Calculated properties

DFT (r2SCAN) predicts that MgSeO3 [Pnma] has an electronic contribution to the dielectric constant of 3.54, an ionic dielectric constant of 5.81, an index of refraction (n) of 1.88, an optical birefringence of 0.149, a sub-bandgap reflectance of 0.093 and an electronic polarizability of 6.22 Å³ per formula unit. hybrid DFT (HSE06) gives V2SiO4 [Pnma] an electronic contribution to the dielectric constant of 3.54, an index of refraction (n) of 1.88, an optical birefringence of 0.045, a sub-bandgap reflectance of 0.094 and an electronic polarizability of 8.48 Å³ per formula unit. r²SCAN and r²SCAN+rVV10 gives MoO2Br2 [Cc] an electronic contribution to the dielectric constant of 5.32, an ionic dielectric constant of 2.12, an index of refraction (n) of 2.31, an optical birefringence of 0.264, a sub-bandgap reflectance of 0.156 and an electronic polarizability of 15.8 Å³ per formula unit. hybrid DFT (HSE06) predicts that magnesium manganese zirconium sulfide (MgMnZrS4) [Imma] has an electronic contribution to the dielectric constant of 6.08, an index of refraction (n) of 2.46, an optical birefringence of 0.224, a sub-bandgap reflectance of 0.179 and an electronic polarizability of 22.6 Å³ per formula unit. hybrid DFT (HSE06) gives bismuth magnesium scandium oxide (BiMg2ScO6) [R3] an electronic contribution to the dielectric constant of 4.06, an index of refraction (n) of 2.01, an optical birefringence of 0.025, a sub-bandgap reflectance of 0.113 and an electronic polarizability of 13.9 Å³ per formula unit. hybrid DFT (HSE06) gives Sr3IrO6 [R-3] an electronic contribution to the dielectric constant of 4.14, an index of refraction (n) of 2.03, an optical birefringence of 0.073, a sub-bandgap reflectance of 0.116 and an electronic polarizability of 19.4 Å³ per formula unit. hybrid DFT (HSE06) predicts that CrIrF6 [R-3] has an electronic contribution to the dielectric constant of 3.02, an index of refraction (n) of 1.74, an optical birefringence of 0.045, a sub-bandgap reflectance of 0.072 and an electronic polarizability of 9.07 Å³ per formula unit. hybrid DFT (HSE06) predicts that MgScGaS4 [Pnma] has an electronic contribution to the dielectric constant of 5.34, an index of refraction (n) of 2.31, an optical birefringence of 0.163, a sub-bandgap reflectance of 0.157 and an electronic polarizability of 20.6 Å³ per formula unit. r²SCAN and r²SCAN+rVV10 predicts that silver tantalum sulfide (Ag3TaS4) [P-43m] has an electronic contribution to the dielectric constant of 4.56, an ionic dielectric constant of 0.35, an index of refraction (n) of 2.13, an optical birefringence of 0.000, a sub-bandgap reflectance of 0.131 and an electronic polarizability of 28.2 Å³ per formula unit. hybrid DFT (HSE06) gives zinc chromium nitride (Zn2CrN3) [Cmc2_1] an electronic contribution to the dielectric constant of 8.41, an index of refraction (n) of 2.90, an optical birefringence of 0.090, a sub-bandgap reflectance of 0.237 and an electronic polarizability of 11.5 Å³ per formula unit. hybrid DFT (HSE06) predicts that strontium calcium sulfide (SrCaS2) [R-3m] has an electronic contribution to the dielectric constant of 4.35, an index of refraction (n) of 2.09, an optical birefringence of 0.002, a sub-bandgap reflectance of 0.124 and an electronic polarizability of 12.6 Å³ per formula unit. hybrid DFT (HSE06) gives indium chromium fluoride (InCrF4) [C2/c] an electronic contribution to the dielectric constant of 3.65, an index of refraction (n) of 1.91, an optical birefringence of 0.184, a sub-bandgap reflectance of 0.098 and an electronic polarizability of 9.59 Å³ per formula unit. hybrid DFT (HSE06) gives magnesium indium aluminum selenide (MgInAlSe4) [I-4] an electronic contribution to the dielectric constant of 5.31, an index of refraction (n) of 2.31, an optical birefringence of 0.034, a sub-bandgap reflectance of 0.156 and an electronic polarizability of 26.5 Å³ per formula unit. DFT (r2SCAN) predicts that lanthanum tungsten oxide (La2W3O12) [C2/c] has an electronic contribution to the dielectric constant of 3.73, an ionic dielectric constant of 7.24, an index of refraction (n) of 1.93, an optical birefringence of 0.048, a sub-bandgap reflectance of 0.101 and an electronic polarizability of 29.4 Å³ per formula unit. r²SCAN and r²SCAN+rVV10 predicts that LiAl2O6H6Cl layered double hydroxide has an electronic contribution to the dielectric constant of 2.37, an ionic dielectric constant of 4.37, an index of refraction (n) of 1.54, an optical birefringence of 0.045, a sub-bandgap reflectance of 0.045 and an electronic polarizability of 11.8 Å³ per formula unit. r²SCAN+U and HSE06 predicts that fenaksite (FeNaKSi4O10) has an electronic contribution to the dielectric constant of 2.40, an ionic dielectric constant of 3.62, an index of refraction (n) of 1.55, an optical birefringence of 0.029, a sub-bandgap reflectance of 0.046 and an electronic polarizability of 17.8 Å³ per formula unit. When it is measured, the refractive index is 1.567 (fenaksite, at 589 nm, greatest principal value, natural sample).